{"compound": "gas-phase dissociative electron attachment e⁻ + Zn(OSiMe3) → Zn + OSiMe3⁻", "method": "CCSD(T)//ωB97X-D3(BJ)", "remark": "not checked against measurements", "thermochemical reaction threshold ΔE(0 K) [eV]": -0.83}
{"compound": "gaseous Al(NEtMe2)", "system": "name: (ethyldimethylamine)aluminium", "method": "B2GP-PLYP-D3(BJ)//ωB97X-D3(BJ)", "remark": "not checked against measurements", "first vertical ionization energy [eV]": 4.55, "adiabatic ionization energy (AIE) [eV]": 4.49}
{"compound": "SiO₂ glass", "system": "reaction Si-O + HCl → Si-Cl + H-O of one molecule with one Si-O bond, via the lowest-energy TS located among the bonds studied", "method": "PBE0-D3(BJ) on r²SCAN+rVV10 geometries", "remark": "barely checked against measurements; a learned potential made the glass; probably about 0.2 eV too low, to judge by coupled cluster on molecules; a higher saddle may lie on the way", "activation energy relative to the molecule's lowest-energy state next to the bond [eV]": 1.01}
{"compound": "second intermediate in the aqueous cleavage of the Si-N bond of Si(NH2)3-NHSiH3 (a cluster model of silicon nitride) by two HF", "system": "3 further explicit waters, etchant at 1 mol/L, its parts already together, associative path; at this point: adduct", "method": "B3LYP-D4/C-PCM", "Si–N(leaving group) distance [Å]": 1.726, "Si–F distance to the incoming group [Å]": 1.715, "angle between the newly bound group and the leaving group at the reaction center [deg]": 91}
{"compound": "diamond cubic Si", "system": "C-Sb pair (C(Si)–Sb(Si)), charge 0, spin 1/2, about C3v symmetry, nucleus: Si with 4 Si at 2.35 to 2.37 Å, 3.49 Å from the atom with the most spin, mean of 3 alike", "method": "DD-PBE0 on HSE06 geometries", "N↑ − N↓ in the atom's Voronoi cell [electrons]": 0.015}
{"compound": "amorphous In-Ga-Zn oxide (In:Ga:Zn = 1:3:6)", "system": "O atom (bonded to 2 Ga and 1 Zn; 3.90 Å from the defect) at interstitial H (charge +1; as a hydroxyl; nearest metals Ga at 2.4 Å, Zn at 2.4 Å, Zn at 2.6 Å, Ga at 3.2 Å and Zn at 3.4 Å)", "method": "r2SCAN", "remark": "not checked against measurements; a learned potential made the glass; without the cell's charged background, about 0.2 eV higher per unit of positive charge; with the core hole its sign may differ", "O 1s binding energy shift in the initial-state approximation, relative to the O mean in the pristine film [eV]": 0.17, "change in the atom's initial-state O 1s binding energy on introducing the defect [eV]": 0.17}
{"compound": "oxidative-addition channel of the gas-phase Ir(acac)(CO)₂ + NH₃ reaction leading to IrH(acac)(NH₂)(CO)₂", "system": "acac: acetylacetonate", "method": "transition-state theory with Eckart tunneling on PW6B95-D3(BJ)//ωB97X-D3(BJ)", "remark": "the same calculation in ωB97M-V missed its lab check on rates; may be far slower at low pressure", "log10(k_∞/cm³ molecule⁻¹ s⁻¹) at 100 °C": -35.7, "log10(k_∞/cm³ molecule⁻¹ s⁻¹) at 200 °C": -30.8, "log10(k_∞/cm³ molecule⁻¹ s⁻¹) at 300 °C": -27.5, "log10(k_∞/cm³ molecule⁻¹ s⁻¹) at 400 °C": -25.1}
{"compound": "cleavage of the W–O bond by aqueous HF₂⁻ in the WO₂(OH)-OWO₂OH cluster model of WO₃", "system": "plus 3 explicit H2O, etchant conc. 1 M, route beginning with attachment of the incoming group to the metal", "method": "ωB97M-V/C-PCM//B3LYP-D4", "remark": "this method missed its lab check; rough, as its top isn't a saddle; the metal has fewer neighbors than in many solids, so may react far more easily than its film; the metal may hold too few waters; ωB97M-V's barriers on metals are below measured ones; forms with a further bridge, which can be much lower, were left out", "Gibbs energy of activation at 25 °C taken as the largest increase from the reactants or any preceding minimum [kJ/mol]": 51.5, "log10 of the pseudo-first-order Eyring rate constant per bond in s⁻¹ at 25 °C and 1 mol/L etchant": 3.8}
{"compound": "H-terminated Si₀.₅Ge₀.₅(100)-(2×1) surface with one H per dimer atom", "system": "etch step (*Ge)2(*SiH)GeF + HF(g) → (*Ge)2GeF2 + *SiH2 (HF breaking the Ge-Si dimer bond), 1.22 nm² surface cell", "method": "ωB97M-V//r²SCAN+rVV10", "remark": "r2SCAN+rVV10 missed its lab check on barriers; one random arrangement of the alloy", "E_a from the adsorbed state [eV]": 1.72, "relative energy of the transition state, with the separated reactants as zero [eV]": 1.26, "reverse activation barrier, E_a,rev [eV]": 2.11}
{"compound": "rutile TiO2 with 1 Sn for Ti in 8 formula units", "system": "(110) film at 0% biaxial strain, space group C2/m, the ideal rutile cell's axes a ≤ b, single domain at 0 K and fixed strain", "method": "PBEsol", "remark": "the same calculation in r2SCAN+rVV10 missed its lab check; undoped rutile TiO2 comes out much too soft", "lowest principal static dielectric constant": 174, "intermediate principal static relative permittivity": 270, "maximum principal static relative permittivity": 414}
{"compound": "HfOs", "space_group": "No. 221", "method": "PBEsol + Boltzmann transport with electron-phonon scattering", "remark": "the same calculation in r2SCAN missed its lab check", "phonon-limited electrical resistivity at 295 K [micro-ohm cm]": 3.66, "EMFP at 295 K (ρλ product / phonon-limited resistivity) [nm]": 60.5}
{"compound": "a-In–Ga–Zn–O with cation ratio In:Ga:Zn = 10:1:1", "system": "O atom (bonded to 4 In at 2.16 to 2.23 Å) (the lower in coupling of 2 such), quenched structure 2, no defects", "method": "LAK on r²SCAN geometries", "remark": "such values missed their lab check; a learned potential made the glass; the sign means little, as η is near 1", "¹⁷O quadrupole coupling C_Q (eQV_zz/h) [MHz]": -1.07}